First-principles data

- Ag6ZnGa5 in C2/m, (010) surface, 13.1 Å film: HSE06 hybrid DFT density of electronic states g(E) within roughly 0.2 eV on either side of the Fermi level 0.279 states/eV per atom
- tetragonal CePdAl3, (100) face, 8.5 Å thick film: GGA-PBEsol density of electronic states g(E) within roughly 0.2 eV on either side of the Fermi level 2.198 states/eV per atom
- WRh3 in Pmmn: GGA-PBEsol density of electronic states g(E) within roughly 0.2 eV on either side of the Fermi level 0.820 states/eV per atom
- Al$_{4}$Pt$_{4}$Ba, (101)-oriented slab, about 8 Å thick (on the ordered crystal's own axes), with Ga for the outermost Al: BEEF-vdW density of electronic states g(E) within roughly 0.2 eV on either side of the Fermi level 0.422 states/eV per atom
- In$_{5}$Ag$_{4}$ in No. 12: r2SCAN meta-GGA density of electronic states g(E) within roughly 0.2 eV on either side of the Fermi level 0.328 states/eV per atom
- Zr$_{2}$MgN in No. 160: TM density of electronic states g(E) within roughly 0.2 eV on either side of the Fermi level 0.656 states/eV per atom, average electron speed at the Fermi level 3.325 10⁵ m/s
- NiTiSi in No. 189, (10$\bar{1}$0) slab, 10.5 Å film: HISS density of electronic states g(E) within roughly 0.2 eV on either side of the Fermi level 0.369 states/eV per atom
- SrNiGa3 in I4mm: r2SCAN+rVV10 density of electronic states g(E) within roughly 0.2 eV on either side of the Fermi level 0.465 states/eV per atom
- Ti3FeIr2 in P4/mmm, (110) surface, 6.2 Å film: r2SCAN meta-GGA density of electronic states g(E) within roughly 0.2 eV on either side of the Fermi level 0.699 states/eV per atom, spin polarisation of the electronic states near the Fermi level -28.12 %, maximum spin magnetic moment on a single atom 2.964 μB
- Mn$_{4}$WNb$_{5}$ in No. 123, (1 0 1) slab, 12.0 Å film: GGA-PBEsol density of electronic states g(E) within roughly 0.2 eV on either side of the Fermi level 0.743 states/eV per atom, spin polarisation of the electronic states near the Fermi level -3.46 %, maximum spin magnetic moment on a single atom 3.550 μB
- Pt$_{2}$RuSc$_{3}$ in No. 164, (10$\bar{1}$0) slab, 15.8 Å film: r2SCAN+SOC density of electronic states g(E) within roughly 0.2 eV on either side of the Fermi level 0.499 states/eV per atom
- TaNb2Mo3 in Pmma, (100) surface, 9.1 Å film: HSE06 hybrid DFT (remark: doubtful) density of electronic states g(E) within roughly 0.2 eV on either side of the Fermi level 0.665 states/eV per atom
- In3Se2S2 in C2/m, (001) surface, 19.9 Å film: r2SCAN+SOC density of electronic states g(E) within roughly 0.2 eV on either side of the Fermi level 0.201 states/eV per atom
- Ir$_{3}$V$_{2}$Mg in No. 123, (1 0 1) slab, 8.2 Å film: r2SCAN meta-GGA density of electronic states g(E) within roughly 0.2 eV on either side of the Fermi level 0.763 states/eV per atom
- Y2AgSe in Cmcm, (001) surface, 4.1 Å film: BLYP density of electronic states g(E) within roughly 0.2 eV on either side of the Fermi level 0.930 states/eV per atom
- CoPt3 in R-3m, (11-20) surface, 4.1 Å film: optB88-vdW density of electronic states g(E) within roughly 0.2 eV on either side of the Fermi level 1.605 states/eV per atom, spin polarisation of the electronic states near the Fermi level -56.85 %, maximum spin magnetic moment on a single atom 2.150 μB
- Al$_{2}$Cu$_{3}$Ag in No. 156, (11$\bar{2}$0) slab, 4.1 Å film: GGA-PBEsol density of electronic states g(E) within roughly 0.2 eV on either side of the Fermi level 0.525 states/eV per atom
- ordered Zr$_{0.8}$Ti$_{0.2}$N in No. 87: HSE06 hybrid DFT density of electronic states g(E) within roughly 0.2 eV on either side of the Fermi level 0.336 states/eV per atom
- Sc3S2 in R-3c, (0001) surface, 11.7 Å film: mBEEF density of electronic states g(E) within roughly 0.2 eV on either side of the Fermi level 0.917 states/eV per atom
- SnCu$_{2}$Pd$_{2}$ in No. 12, (0 0 1) slab, 13.6 Å film: r2SCAN meta-GGA density of electronic states g(E) within roughly 0.2 eV on either side of the Fermi level 0.391 states/eV per atom
- MnSbTe in No. 14, (0 0 1) slab, 5.9 Å film: GGA-PBEsol density of electronic states g(E) within roughly 0.2 eV on either side of the Fermi level 0.524 states/eV per atom, spin polarisation of the electronic states near the Fermi level -1.28 %, maximum spin magnetic moment on a single atom 2.918 μB
- SrCoSi in P4/nmm, (100) surface, 7.7 Å film: r2SCAN meta-GGA density of electronic states g(E) within roughly 0.2 eV on either side of the Fermi level 0.849 states/eV per atom
- AuAg in Pmma, (110) surface, 12.2 Å film: v2-sregTM density of electronic states g(E) within roughly 0.2 eV on either side of the Fermi level 0.289 states/eV per atom
- Rh$_{3}$Ir in No. 47, (1 1 0) slab, 6.6 Å film: GGA-PBEsol density of electronic states g(E) within roughly 0.2 eV on either side of the Fermi level 1.507 states/eV per atom
- Ga$_{4}$Pt$_{2}$RhBa in No. 166, (10$\bar{1}$0) slab, 6.1 Å film: HISS density of electronic states g(E) within roughly 0.2 eV on either side of the Fermi level 0.366 states/eV per atom
- Pt$_{5}$Y$_{4}$Ca, (101)-oriented slab, about 10 Å thick ({510} on the underlying cubic axes), with Au for the outermost Pt: HSE06 hybrid DFT density of electronic states g(E) within roughly 0.2 eV on either side of the Fermi level 0.461 states/eV per atom
- In$_{3}$AgIr$_{2}$Y$_{3}$ in No. 189: MS0 (remark: doubtful) density of electronic states g(E) within roughly 0.2 eV on either side of the Fermi level 0.575 states/eV per atom
- RhZrAs in No. 62, (0 1 0) slab, 7.8 Å film: WC density of electronic states g(E) within roughly 0.2 eV on either side of the Fermi level 0.589 states/eV per atom
- Ag$_{2}$Sr$_{2}$Ge in No. 15, (0 1 0) slab, 6.0 Å film: HSEsol density of electronic states g(E) within roughly 0.2 eV on either side of the Fermi level 0.552 states/eV per atom
- CaZn in Pm-3m, (110) surface, 20.4 Å film: GGA-PBEsol density of electronic states g(E) within roughly 0.2 eV on either side of the Fermi level 0.722 states/eV per atom
- Ca2CuGe2 in C2/m, (010) surface, 8.6 Å film: HSE06 hybrid DFT density of electronic states g(E) within roughly 0.2 eV on either side of the Fermi level 0.268 states/eV per atom
- AgCu2 in I4/mmm: WC density of electronic states g(E) within roughly 0.2 eV on either side of the Fermi level 0.290 states/eV per atom, average electron speed at the Fermi level 10.26 10⁵ m/s